r2SCAN run on Ag2AlSnS4 (I-4, no. 82) finished: Vzz at the Al nucleus = 0.20 ×10²¹ V/m², Al-site field-gradient asymmetry parameter = 0.00, Al quadrupolar coupling constant CQ (absolute value) = 0.701 MHz, highest zero-field quadrupole resonance frequency of the Al nuclei = 0.210 MHz, Vzz at the Sn nucleus = -2.52 ×10²¹ V/m², Sn-site field-gradient asymmetry parameter = 0.00
r2SCAN run on Pd6AuIn (C2/m) finished: color coordinate L* = 82, a* = 2, CIELAB yellow-blue coordinate b* = 5, CIELAB chroma C* = 5
r2SCAN+U run on Li5V(PO4)2F2 (P21/c) finished: electron occupation of the 3d subshell per vanadium atom = 3.1, centre of gravity of the occupied V 3d states with respect to the top of the valence band = -2.05 eV, electron occupation of the 3p subshell per phosphorus atom = 1.1, centre of gravity of the occupied P 3p states with respect to the top of the valence band = -6.34 eV, electron occupation of the 2p subshell per oxygen atom = 5.1, centre of gravity of the occupied O 2p states with respect to the top of the valence band = -4.07 eV
r2SCAN+rVV10 run on Ac4NiRhBr2 (P2/m) finished: mean interband ε″ (800–2500 nm) = 18
r2SCAN run on Sr2Zn3Al (Cm) finished: stiffness coefficient c46 = 6.0 GPa
r2SCAN run on Tb4RhCd (F-43m, no. 216) finished: real relative permittivity (n² − k²) at 633 nm = 2.1, imaginary part of the dielectric function at 633 nm = 19
r2SCAN run on Ta2Ga5 (P4/mbm, no. 127) finished: average Bader volume of Ta = 15.7 Å³, average Bader volume of Ga = 17.4 Å³
r2SCAN run on PrVGe3 (P6_3/mmc, no. 194) finished: solar absorptance αs (opaque) = 45 %, daylight transmission at 10 nm thickness = 13 %, width of the hyperbolic region = 0.00 eV, mean interband ε″ (800–2500 nm) = 19
r2SCAN run on Y3RhZn (Fmmm) finished: distance between nearest zinc atoms = 2.42 Å, nearest-neighbour bond length d(Y–Rh) = 2.93 Å
r2SCAN run on Li4Ca3Si2N6 (C2/m, no. 12) finished: compression modulus = 107 GPa
r2SCAN run on LaFeGe2 (P-1, no. 2) finished: heat of formation = -0.55 eV/atom
r2SCAN+rVV10 shifted to the HSE06 gap run on Sn2Sb2Te5 (P-3m1, no. 164) finished: refractive index extrapolated to infinite wavelength = 6.74, high-frequency dielectric constant ε∞ = 45.4, real part of the complex refractive index at 589 nm = 3.84, Δn (long-wavelength limit) = 0.486, optical anisotropy Δn (589 nm) = 0.430, E_onset (direct absorption, α = 1/μm) = 0.54 eV
r2SCAN run on ordered ScMg0.5Zn0.5Pd2 (R-3m, no. 166) finished: imaginary part of the interband dielectric function at 0.5 eV = 47, imaginary part of the interband dielectric function at 0.75 eV = 20, imaginary part of the interband dielectric function at 1 eV = 8.0, imaginary part of the interband dielectric function at 1.25 eV = 4.2, imaginary part of the interband dielectric function at 1.5 eV = 2.9, imaginary part of the interband dielectric function at 2 eV = 7.5
r2SCAN run on YbMgGa4 (P-6m2, no. 187) finished: imaginary part of the interband dielectric function at 3 eV = 25, imaginary part of the interband dielectric function at 5 eV = 6.9
r2SCAN run on HfRhIrAl (F-43m, no. 216) finished: magnetization M = 0.09 μB/atom
r2SCAN+SOC run on Ba3InSb3 (Pnma) finished: spin splitting ΔEVB = 0.00 meV, valence-band spin-splitting coefficient α = 0.00 eV Å, spin-splitting energy ΔE (CB) = 0.00 meV, spin-splitting parameter α of the conduction band = 0.00 eV Å
r2SCAN run on Co3Pt2Ga8 (Cmmm, no. 65) finished: compression modulus = 141 GPa
r2SCAN+rVV10 run on SrCa2AsCl3 (P4/mmm, no. 123) finished: average Bader charge of Sr = 1.51 e, average Bader charge of Ca = 1.53 e, average Bader charge of As = -2.01 e, average Bader charge of Cl = -0.85 e
r2SCAN run on Sc5Zr3 (Pmn21) finished: volume per atom = 24.2 Å^3/atom
r2SCAN run on La2Ni3AgAs4 (P-4m2, no. 115) finished: imaginary part of the interband dielectric function at 3 eV = 11, imaginary part of the interband dielectric function at 5 eV = 9.1
r2SCAN run on CoNi4Pt3 (C2/m) finished: density of electronic states at εF = 0.71 per eV per atom
r2SCAN run on LaY4Ag5 (P4/mmm, no. 123) finished: dip position in the reflection spectrum = 520 nm, R at the reflectance dip = 37 %
r2SCAN run on Ni12AlSi3 (P4/mmm, no. 123) (remark: metallic, and in good metals electrons carry most of the heat) finished: B/G = 1.96, longitudinal wave velocity = 6.94 km s⁻¹, shear-wave speed cs = 3.82 km s⁻¹, mean acoustic wave velocity = 4.26 km s⁻¹, characteristic Debye temperature Θ = 578 K, amorphous limit of the lattice thermal conductivity = 1.7 W/(m·K)
r2SCAN+rVV10 run on C24H24MnN6O10 (P-1, no. 2) finished: Mn atomic magnetic moment μ(Mn) = 4.25 μB